{"formula": "Pd5SnBi", "sg": "P4/mmm", "xc": "r²SCAN", "cell volume per atom [Å³ per atom]": 18}
{"formula": "MnNiAs2", "sg": "Pmn21", "xc": "r²SCAN", "worst-axis resistivity scaling figure of merit ρ0 × λ [×10⁻¹⁶ Ω m²]": 22.5}
{"formula": "Ag8Sb", "sg": "I4/mmm", "xc": "r²SCAN", "remark": "metallic, and in good metals electrons carry most of the heat", "Pugh's ductility index (B/G)": 4.21, "longitudinal sound velocity [km s⁻¹]": 3.55, "sound velocity vT (shear mode) [km s⁻¹]": 1.51, "Debye velocity [km s⁻¹]": 1.70, "θD [K]": 193, "glass limit of κ_lat [W m⁻¹ K⁻¹]": 0.53}
{"formula": "Sr2MgPt2In3", "sg": "Cm", "xc": "r²SCAN", "ε″ (interband, 0.5 eV)": 67, "ε″ (interband, 0.75 eV)": 34, "ε″ (interband, 1 eV)": 29, "ε″ (interband, 1.25 eV)": 20, "ε″ (interband, 1.5 eV)": 20, "ε″ (interband, 2 eV)": 12}
{"formula": "BaSr2Au8Sn3", "sg": "C2/m", "xc": "r²SCAN", "average QTAIM charge of Ba [e]": 1.36, "average QTAIM charge of Sr [e]": 1.46, "average QTAIM charge of Au [e]": -0.71, "average QTAIM charge of Sn [e]": 0.46}
{"formula": "Mn7F16", "sg": "R-3", "xc": "r2SCAN+U", "convex hull distance ΔE_hull [meV/atom]": 30, "density ρ [g/cm3]": 3.64}
{"formula": "ScCoAs", "sg": "P21/m", "xc": "r²SCAN", "average Bader volume per Sc atom [Å³]": 10.6, "average Bader volume per Co atom [Å³]": 13.7, "average Bader volume per As atom [Å³]": 20.9}
{"formula": "CdNi2Cl6", "sg": "P-31m", "xc": "r2SCAN+U+rVV10 shifted to the HSE06 gap", "energy at which direct absorption first reaches 1 per micrometre [eV]": 4.61, "computed onset energy in excess of the band gap Eg [eV]": 0.13, "energy at which direct absorption first reaches 10 per micrometre [eV]": 4.84, "direct absorption coefficient at 589 nm [per μm]": 0.00, "maximum theoretical PV efficiency for a 0.5-micrometer-thick absorber (direct absorption only) [%]": 0.0}
{"formula": "Ca3Ir7B2", "sg": "R-3m", "xc": "r²SCAN", "modulus of rigidity (G) [GPa]": 67.8, "E-modulus [GPa]": 182, "Poisson's ratio (μ)": 0.34, "density ρ [g/cm3]": 13.1, "incompressibility K [GPa]": 196, "universal elastic anisotropy index": 0.73}
{"formula": "LaCoZn2", "sg": "Cmcm", "xc": "r²SCAN", "elastic modulus c11 [GPa]": 113, "elastic modulus c12 [GPa]": 44.1, "elastic modulus c13 [GPa]": 83.8, "elastic modulus c22 [GPa]": 103, "elastic modulus c23 [GPa]": 48.6, "elastic modulus c33 [GPa]": 105}
{"formula": "CrSnSe2", "sg": "R-3m", "xc": "r²SCAN", "cell volume per atom [Å³ per atom]": 24}
{"formula": "NbW4Cr", "sg": "P4/mmm", "xc": "r²SCAN", "N(EF) including spin-orbit coupling [per eV per atom]": 0.44, "cohesive energy with SOC [eV/atom]": 6.64}
{"formula": "iron oxyfluoride", "sg": "Pmn21", "xc": "r2SCAN+U", "VB1–VB2 splitting in the spin channel of the VBM [eV]": 0.07}
{"formula": "ordered Cs0.5Rb2.5Bi", "sg": "P3m1", "xc": "r2SCAN+rVV10", "formation energy from the elements [eV/atom]": -0.5}
{"formula": "AgAuZn6", "sg": "R-3", "xc": "r²SCAN", "electronic density of states at the Fermi level N(EF) [per eV per atom]": 0.23}
{"formula": "CrGa4", "sg": "Im-3m", "xc": "r²SCAN", "average Bader volume per Cr atom [Å³]": 12.2, "average Bader volume per Ga atom [Å³]": 18.9}
{"formula": "Ti3V2Sb(PO4)6", "sg": "R3", "xc": "HSE", "computed direct gap Eg^dir [eV]": 1.65, "computed band gap including spin-orbit coupling [eV]": 1.64}
{"formula": "Na4LiCe3Se8", "sg": "R-3m", "xc": "r2SCAN+rVV10", "logarithmic volume derivative of the magnetic moment": 0.52, "incompressibility K [GPa]": 37.5}
{"formula": "Ra2MgP2", "sg": "Cmc21", "xc": "r2SCAN+SOC", "valence-band spin-splitting energy [meV]": 0.00, "conduction-band spin splitting Δc [meV]": 0.00, "conduction-band spin-splitting constant α [eV Å]": 0.11}
{"formula": "Ba2Ca(BO3)2", "sg": "R-3m", "xc": "r²SCAN", "density ρ [g/cm3]": 4.72}
{"formula": "Sc2CuGe", "sg": "P21/m", "xc": "r²SCAN", "Sc 3d electron count per atom (filled states)": 1.8, "DOS-weighted average of E − EF over occupied Sc 3d states [eV]": -1.83, "Cu 3d electron count per atom (filled states)": 9.7, "DOS-weighted average of E − EF over occupied Cu 3d states [eV]": -3.54, "Ge 4s electron count per atom (filled states)": 1.5, "DOS-weighted average of E − EF over occupied Ge 4s states [eV]": -8.96}
{"formula": "Zr2IrGa3", "sg": "Cm", "xc": "r²SCAN", "elastic modulus c11 [GPa]": 233, "elastic modulus c12 [GPa]": 112, "elastic modulus c13 [GPa]": 86.7, "elastic modulus c22 [GPa]": 213, "elastic modulus c23 [GPa]": 123, "elastic modulus c33 [GPa]": 198}
{"formula": "Ag2ScTe3", "sg": "C2/m", "xc": "r2SCAN+rVV10", "Te 5p electron count per atom (filled states)": 4.6, "DOS-weighted average of E − EF over occupied Te 5p states [eV]": -2.27}
{"formula": "In2SnSe5", "sg": "P1", "xc": "r2SCAN+rVV10", "Se 4p electron count per atom (filled states)": 4.5, "occupied Se 4p band center relative to the valence band maximum [eV]": -2.13}